Calculated properties

Compound  Space group  Case  Method  Remark  Result
amorphous InGaZnO₄ generated with a cooling rate of 270 K/ps  -  In atom (bonded to 5 O; to 6 O without the defect; 2.65 Å from the defect) at an O vacancy holding one H (charge -1; as H on metal; the missing O was bonded to 2 In and 2 Zn; nearest metals Zn at 1.7 Å, Zn at 1.9 Å, In at 2.7 Å, In at 2.7 Å and Ga at 3.2 Å)  LAK on r2SCAN geometries  such values missed their lab check, which had only other elements; a learned potential made the glass; metals trap two of the electrons, and in HSE06 such forms are almost never as stable as charge +1; includes a lasting rearrangement of the glass  indium-115 quadrupolar coupling C_Q 336 MHz
bare W(110)  -  reaction [C2H5S]* + Hf(NMe2)4 → NMe2* + [C2H5S]Hf(NMe2)3 (Hf(NMe2)4 = tetrakis(dimethylamido)hafnium) at a full inhibitor layer of diethyl sulfide (bound by Et2S → C2H5S* + C2H5*; 2.7 per nm²), less one molecule per cell,, 1.48 nm² cell, gas at 10 Pa  transition-state theory on r2SCAN+rVV10  not checked against measurements; from a constrained structure, not a true saddle; the products lie above the transition state; with estimated vibrations  base-10 logarithm of the per-site net rate in s⁻¹ at 150 °C, assuming no competing reactions -10.8; base-10 logarithm of the per-site net rate in s⁻¹ at 250 °C, assuming no competing reactions -10.1; base-10 logarithm of the per-site net rate in s⁻¹ at 350 °C, assuming no competing reactions -9.5
zinc-blende CdS  F-43m  tungsten atom occupying a cadmium lattice site  DD-RSH-CAM  spin-orbit coupling matters here, and is left out; less sure for a partly filled d or f shell  (2+/+) level relative to the valence band maximum 2.07 eV; (2+/+) level's depth below the conduction band minimum 0.61 eV
tetragonal rutile O₂Sn  -  beryllium atom occupying a tin lattice site  HSE  this charge state isn't settled  d_NN(Be–O) at q = +2 1.57 angstrom; Be displacement from the ideal lattice site, charge state +2 0.82 angstrom; d_NN(Be–O) at q = +1 1.61 angstrom; Be displacement from the ideal lattice site, charge state +1 0.77 angstrom; d_NN(Be–O) at q = -1 1.61 angstrom; Be displacement from the ideal lattice site, charge state -1 0.84 angstrom
cluster of 6 Rh atoms on a single layer of 1T-SnS₂  -  most favorable lying-down configuration  r2SCAN+rVV10  the flat form isn't level  minimum intra-cluster Rh-Rh bond length 2.47 angstrom; min. distance to a surface sulfur atom 2.13 angstrom; overall charge state of the cluster from Bader charge analysis 0.77 e; Σm_Hirshfeld over the cluster atoms (spin only) 1.6 μB; cluster–substrate binding energy excluding the relaxation of the detached cluster (positive = bound) 14.35 eV
NTa₂  P-31m  tungsten diffusing interstitially  RPBE on r2SCAN geometries  not checked against measurements; a lower, disordered structure isn't counted  E_m in the (001) plane 0.89 eV; E_m (3D) 1.10 eV; transition-state solution energy of W, highest saddle, vs. elemental bulk W 9.63 eV
single W adatom on clean NiSi(010) (Pnma setting with b as the shortest axis)  -  -  rev-vdW-DF2  the same calculation in r2SCAN+rVV10 missed its lab check on metal adatoms; the thin slab distorts; the surface is metastable, as it has a lower form  ΔE_ads from the free atom (negative = exothermic) -7.312 eV
m-HfO₂  -  carbon interstitial, charge -1, spin 1/2, about C1 symmetry, nucleus: O with 1 C at 1.43 Å and 3 Hf at 2.10 to 2.28 Å, 1.43 Å from the atom with the most spin  PBEsol on HSE06 geometries  this charge is never the stable one  ¹⁷O A_iso -6.88 MHz; ¹⁷O dipolar hyperfine coupling T (A∥ = a_iso + 2T) -23.6 MHz; electric quadrupole interaction constant eQV_zz/h of O-17 -4.52 MHz; N↑ − N↓ in the atom's Voronoi cell 0.139 electrons